Computed values

Crystal & Space group & Case & Functional & Calculated band gap [eV] & measured \\
\hline
TiRhAu & C2/c & on the lattice of TiRhCu & DFT-HSE06 & 0.00 & - \\
WNb & P2$_{1}$/m & - & optB86b-vdW & 0.00 & - \\
epsilon-TaN & P$\bar{6}$2m & +0.8% biaxial strain in the (0001) plane & DFT-HSE06 & 0.00 & unstrained TaN (ε, hexagonal, P-62m): band gap = 0 eV (a metal, no gap) \\
K$_{2}$AgSb & Cmcm & -2.25% uniaxial strain along [100], other dimensions held & DFT-r2SCAN & 1.39 & - \\